compound & system & method & remark & log10 of the backward rate constant in s⁻¹ (300 °C, per site at unit coverages) \\
\hline
HI* → H* + I* on RhAl(110) (Al/Rh-terminated) with 7.9 P/nm² preadsorbed & 1.01 nm² surface supercell & harmonic transition-state theory on optB88-vdW//rev-vdW-DF2 & the same calculation in rev-vdW-DF2 missed its lab check on clean surfaces' barriers; the surface itself rearranges; the layer rearranges into a lower form than its reference; the layer has a lower arrangement that the search missed; the search may have missed a lower arrangement of the layer; the products may have a lower form, or attract; no saddle, as the path falls straight to the products; may be too fast, as any rise to the separated fragments isn't counted; a reactant or product has no intact minimum & 9.0 \\